1. Ga₄InSb₂P₃ in No. 8: r2SCAN+D3(BJ)-ATM cell volume per atom 24 Å3/atom
2. chalcopyrite AgGaSe2 in I-42d, at 6 GPa: LDA calculated smallest valence-to-conduction band gap at the same k-point 0.351 eV; vs experiment: AgGaSe2 (chalcopyrite, I-42d) at ambient pressure: band gap 1.8 eV (298 K)
3. Ga₇Sb₅As₂ in No. 160: HSE06 calculated VBM–CBM gap 0.2 eV
4. CuCa₂O₃ in No. 71, -3% axial strain along [100] at fixed cross-section: r2SCAN density of electronic states g(E) within roughly 0.2 eV on either side of the Fermi level 0.114 states/eV per atom, strain energy per atom 7.010 meV per atom, σ (uniaxial, tension positive) -6.217 GPa